## single H2O molecule on freestanding monolayer h-BN with a pore formed by removing one N atom and its three neighbors and replacing the 6 edge atoms with O, at the transition state for passing through
r2SCAN+rVV10 results
longest O-H bond length in the molecule: 0.960 Å
pore expansion (mean in-plane displacement of the nearest atoms away from the guest): 0.04 angstrom
maximum atomic displacement in the sheet: 0.27 angstrom
sheet deformation energy: 0.11 eV
total magnetic moment μ_tot (spin contribution): 0.00 μ_B